Task: estimate the r2SCAN+rVV10 result for CeLaGeCl₂ (space group P3m1, #156).
Answer: valence-band hole effective mass within the ab plane 50 m_0

Q: What does r2SCAN+rVV10 give for AuYBaTeSe₂ (space group Cmcm, #63)?
A: The linear pressure coefficient of E_g is 4.9 meV/GPa, the calculated slope of E_g versus the natural logarithm of volume is -0.21 eV, the calculated volume deformation potential of the minimum direct band gap is -0.65 eV and the bulk modulus (K) is 42.8 GPa.

Q: What does r2SCAN+rVV10 give for Ni₃La₄Sb₈ (space group I-42m, #121)?
A: The Im ε_inter at ħω = 3 eV is 10 and the Im ε_inter at ħω = 5 eV is 9.3.

Task: estimate the DFT (r2SCAN) result for AlNiCoSc (space group F-43m, #216).
Answer: C11 228 GPa, C12 87.2 GPa and C44 93.0 GPa

Q: What does r2SCAN+rVV10 give for C6H9GdO9 (space group P21)?
A: The C46 is -3.3 GPa.

Q: What does DFT (r2SCAN) give for Au₄Ba (space group C2/m, #12)?
A: The Im ε_inter at ħω = 0.5 eV is 25, the Im ε_inter at ħω = 0.75 eV is 38, the Im ε_inter at ħω = 1 eV is 33, the Im ε_inter at ħω = 1.25 eV is 22, the Im ε_inter at ħω = 1.5 eV is 15 and the Im ε_inter at ħω = 2 eV is 15.

Task: estimate the DFT (r2SCAN) result for Ni₄CaBaSi₂ (space group P-6m2, #187).
Answer: mean atomic volume 18.2 Å^3/atom

Q: What does hybrid DFT (HSE06) give for RhNiY₂O₆ (space group P2₁/c, #14)?
A: The calculated bandgap is 1.18 eV.

Q: What does DFT (r2SCAN) give for TaPt3 (space group Pmmn)?
A: The Fermi-level density of states g(E_F) in the presence of SOC is 0.49 per eV per atom and the cohesion energy calculated with SO coupling is 6.48 eV per atom.

Task: estimate the DFT (r2SCAN) result for ZnFeZr₆ (space group I4/mmm, #139).
Answer: mean atomic volume 20.4 Å^3/atom

Task: estimate the r2SCAN with spin–orbit coupling result for CdTl₂Br₂F₂ (space group I4/mmm, #139).
Answer: spin-orbit-induced spin splitting in the valence band 0.00 meV, coefficient α of the SOC-induced valence-band spin splitting 0.00 eV Å, conduction-electron spin splitting 0.00 meV and SOC-induced spin-splitting parameter α (conduction band) 0.00 eV Å

Q: What does DFT (r2SCAN) give for Ag₂RhSr₄ (space group C2/m, #12)?
A: The Sr 4d contribution to N(E_F) in states per eV per Sr atom is 0.56, the Rh 4d contribution to N(E_F) in states per eV per Rh atom is 0.18 and the Ag 4d contribution to N(E_F) in states per eV per Ag atom is 0.025.

Task: estimate the DFT (r2SCAN) result for K₄Cm₂(CO₃)₃F₄ (space group C2, #5).
Answer: C 2p orbital occupancy per atom 1.4, occupied C 2p band center relative to the valence band maximum -6.23 eV, O 2p orbital occupancy per atom 4.7, occupied O 2p band center relative to the valence band maximum -3.42 eV, F 2p orbital occupancy per atom 5.6 and occupied F 2p band center relative to the valence band maximum -3.48 eV

Q: What does DFT (r2SCAN) give for SnLa₁₂Si₆ (space group Im-3, #204)?
A: The Im ε_inter at ħω = 0.5 eV is 38, the Im ε_inter at ħω = 0.75 eV is 42, the Im ε_inter at ħω = 1 eV is 32, the Im ε_inter at ħω = 1.25 eV is 28, the Im ε_inter at ħω = 1.5 eV is 28 and the Im ε_inter at ħω = 2 eV is 21.

Q: What does r2SCAN+U shifted to the HSE06 gap give for VMnMg₆O₈ (space group P4/mmm, #123)?
A: The static refractive index n(0) is 1.83, the high-frequency dielectric constant is 3.35, the 589 nm refractive index is 1.86, the long-wavelength refractive-index anisotropy is 0.062, the Δn(589 nm) is 0.082 and the Abbe number is 34.

Q: What does DFT (r2SCAN) give for BiGa₃Au₄Ca₂ (space group P-4m2, #115)?
A: The mean atomic volume is 22.1 Å^3/atom.